First-principles data

Formula, Case, Method, Remark, Shortest bond length Si-H [Å], Longest bond length Si-H [Å], Bond length Si-N [Å], Height above the adsorbate-free surface's top heavy atom [Å]
clean AlN(10-10), "Si atom (bonded to 3 H and N) of intact adsorbed SiH3(NiPr2), coverage 1.08 per nm²", r2SCAN+rVV10, "at best metastable, as a reacted form is lower", 1.46, 1.51, 1.79, 2.6